Calculated properties

We ran r2SCAN+D4 on Sb2OCl8 [P1] and found that its computed bandgap is 2.75 eV.
We ran PBE on Rb4GeSe4 [P42/nmc] and found that its computed bandgap is 1.72 eV.